Simulation summary

## MoP (molybdenum phosphide) (#187), solute In atoms, rich limits set by the pure elements or spontaneous vacancies, ignoring other compounds
r2SCAN results
remark: this method missed its lab check; this route is in doubt
Mo-rich equilibrium activation enthalpy of diffusion via V_Mo, with its most stable site as the zero of energy: 7.79 eV
activation energy for Mo-vacancy-mediated diffusion at equilibrium under P-rich conditions, referenced to the most stable site: 4.42 eV